Calculated properties

Q: What does DFT-r2SCAN give for Y6Bi17PdO36 (space group P1)?
A: The shear modulus is 23 GPa and the Young's modulus is 61 GPa.

Q: What does DFT-r2SCAN give for La2Mn3ZnGe4 (space group P42/mcm)?
A: The shear modulus is 52 GPa and the Young's modulus is 129 GPa.

Task: estimate the DFT-r2SCAN result for triclinic Lu8MnGe3O20 (space group #1).
Answer: shear modulus 52 GPa and Young's modulus 133 GPa

Task: estimate the r²SCAN+rVV10 result for hexagonal Pt-In-Bi compound Pt3In2Bi (space group #191).
Answer: shear modulus 20 GPa and Young's modulus 56 GPa

Q: What does DFT-r2SCAN give for GaIrO4 (space group Cmmm)?
A: The shear modulus is 109 GPa and the Young's modulus is 283 GPa.

Q: What does DFT-r2SCAN give for LaY31Ag32 (space group Im-3m)?
A: The shear modulus is 31 GPa and the Young's modulus is 81 GPa.

Task: estimate the r²SCAN+rVV10 result for monoclinic Sc8Se3S4 (space group #12).
Answer: shear modulus 48 GPa and Young's modulus 122 GPa

Q: What does r²SCAN+rVV10 give for triclinic bismuth ruthenium oxide (BiRuO5) (space group #1)?
A: The shear modulus is 13 GPa and the Young's modulus is 35 GPa.